Calculated properties

| compound | space group | method | result |
|---|---|---|---|
| rubidium cobalt selenide Rb2CoSe2 | Ibam | r²SCAN+rVV10 | ΔHf -0.98 eV atom⁻¹ |
| BaHg2O2Cl2 | P4/mbm | r2SCAN | cv at 298 K 0.246 kJ/(kg K) |